zirconium(IV) silicate (ZrSiO4) (space group I41/amd), substitutional Y on the Zr site complexed with substitutional Al on the Si site by DFT-HSE06 (remark: the host may rearrange around Al_Si–Y_Zr(+1); shallow levels aren't counted) -> max. stable charge state 1 e
sulvanite-type copper tantalum telluride, substitutional N on the Te site by r2SCAN+rVV10 with HSE06 band edges -> unpaired electron number in the q = 0 state 1, unpaired electron number in the q = -1 state 0.00
BaCl2·H2O (space group Pnma), K on Ba's site by r2SCAN with HSE06 band edges (remark: further charges may be stable) -> no-phonon line energy for electron trapping by the defect in charge state 0 5.03 eV, relaxation energy for electron capture in charge state 0 1.94 eV, mean energy of the phonons coupled to electron capture by a center of charge 0 31 meV, Huang–Rhys factor (lower bound) for electron capture in the 0 charge state 62.2, classical electron capture barrier ΔEb (initial charge 0) 1.22 eV, peak emission energy Eem for electron capture at charge 0 (if radiative) 3.08 eV
Lu2Sn2O7 (space group Fd-3m), interstitial Sn by r2SCAN with HSE06 band edges (remark: further charges may be stable) -> (4+/2+) defect level above the top of the valence band 2.45 eV, (4+/2+) defect level below the bottom of the conduction band 1.97 eV, (2+/+) defect level above the top of the valence band 3.75 eV, (2+/+) defect level below the bottom of the conduction band 0.67 eV, (+/0) defect level above the top of the valence band 4.20 eV, (+/0) defect level below the bottom of the conduction band 0.21 eV
ZrSc3O (space group Cm), (100) face, Sc3Zr termination above O and Sc by DFT-r2SCAN -> vacuum work function 3.91 eV
double perovskite strontium aluminum tantalate (space group Fm-3m), (111) face, a half-occupied layer of Al termination above SrO3 by DFT-r2SCAN -> occupied surface-state energy relative to the VBM 0.12 eV, depth of empty surface states below the conduction band minimum 0.91 eV, azimuthally averaged tensile surface stress -2.4 N/m
Sr6YFe(BO3)6 (space group R-3), neutral Fe vacancy, Fe-rich by r2SCAN+U -> defect formation energy 7.84 eV
4H-carborundum (space group P63mc), substitutional Cl on the C site complexed with C on the Si site by DFT-r2SCAN (remark: C_Si–Cl_C can rearrange into a lower defect) -> pair binding energy (isolated defects minus complex) for C(Si) (q = 0) + Cl(C) (q = +3) → (C(Si)-Cl(C)) (q = +3) 1.65 eV, pair binding energy (isolated defects minus complex) for C(Si) (q = 0) + Cl(C) (q = +2) → (C(Si)-Cl(C)) (q = +2) 2.44 eV, pair binding energy (isolated defects minus complex) for C(Si) (q = 0) + Cl(C) (q = +1) → (C(Si)-Cl(C)) (q = +1) 2.62 eV, pair binding energy (isolated defects minus complex) for C(Si) (q = 0) + Cl(C) (q = 0) → (C(Si)-Cl(C)) (q = 0) 2.50 eV
SnAlSe (space group R-3m) by r2SCAN+rVV10 -> energy of exfoliation 14.8 meV Å⁻², exfoliation energy per atom 35 meV atom⁻¹, monolayer density of states at the Fermi level 0.17 per eV per atom, band overlap energy of an isolated layer 0.20 eV, single-layer work function Φ 3.72 eV
Ca2P2S6 (space group P21/c), substitutional As on the S site, 4e (0.27, 0.69, 0.95) by r2SCAN with HSE06 band edges -> unpaired electron number in the q = +3 state 0.00, unpaired electron number in the q = +2 state 1, unpaired electron number in the q = +1 state 0.00, unpaired electron number in the q = 0 state 1, unpaired electron number in the q = -1 state 0.00
ZnCaBaP2 (space group Cmc21), substitutional Fe on the Zn site by r2SCAN+rVV10 with HSE06 band edges -> unpaired electron number in the q = +1 state 5, unpaired electron number in the q = 0 state 4, unpaired electron number in the q = -1 state 3
lead(II) titanate (PbTiO3) (space group C2/c), O interstitial by r2SCAN with HSE06 band edges (remark: further charges may be stable) -> (0/2−) defect level above the top of the valence band 1.79 eV, (0/2−) defect level below the bottom of the conduction band 2.07 eV
3R-WS2 (space group R3m), W vacancy by r2SCAN+rVV10 with HSE06 band edges (remark: further charges may be stable) -> unpaired electron number in the q = 0 state 0.00, unpaired electron number in the q = -1 state 1, unpaired electron number in the q = -2 state 0.00, unpaired electron number in the q = -3 state 1
ordered Hg0.5Cd0.5O (space group R-3m), substitutional N on the O site by r2SCAN with HSE06 band edges -> (0/−) defect level above the top of the valence band 1.65 eV, (0/−) defect level below the bottom of the conduction band 0.27 eV
UFe3B2 (space group P6/mmm), (11-20) surface, ending in UFeB2 over 2 Fe by DFT-r2SCAN -> vacuum work function 3.44 eV
MnIr0.5Ga0.5 (space group P4/mmm), random alloy by DFT-r2SCAN -> ΔE_mix 10.4 meV atom⁻¹, symmetric Margules parameter W 0.083 eV per shared site, net magnetic spin moment μ_spin 0.00 μB/atom, crystallographic density Dx 10.78 g/cm³, deviation from Vegard's law, (V − V_Vegard)/V_Vegard 3.5 %
rhombohedral LaFeO3 (space group R-3c), (10-14) surface, ending in O over LaFeO by r2SCAN+U -> on-site magnetic moment μ of the outermost Fe atoms 3.77 μB
Al3Ni2La (space group Cmcm), (110) face, Al termination above La by DFT-r2SCAN -> surface energy 1.61 J m-2
Sr2CrReO6 (space group Fm-3m), (111) surface, ending in half a plane of Cr over SrO3 by DFT-r2SCAN -> on-site magnetic moment μ of the outermost Cr atoms 2.13 μB, on-site magnetic moment μ of the outermost Re atoms 0.49 μB
BaP4Te2 (space group Pnma), (101) face, a half-occupied layer of Te termination above Ba, from the bulk band edges by DFT-HSE06 -> electron affinity (EA) 3.02 eV
hexagonal NiMnGe (space group P63/mmc), (0001) face, a half-occupied layer of Mn termination above NiGe by DFT-r2SCAN -> shift of the outer Mn atoms toward the vacuum, relative to the slab midplane -0.16 Å
lanthanum fluoroselenide (LaSeF) (space group P63/mmc), (10-10) face, F (out of LaF) termination above La (out of LaF) and 2 Se, from the bulk band edges by DFT-HSE06 -> electron affinity (EA) 2.93 eV
Y6S5 (space group C2/m), (10-1) surface, ending in Y6S5 over Y6S5 by DFT-r2SCAN -> vacuum work function 2.49 eV
CaZnF4 (space group I41/a), (101) surface, ending in F over Ca, from the bulk band edges by DFT-r2SCAN -> IP 7.31 eV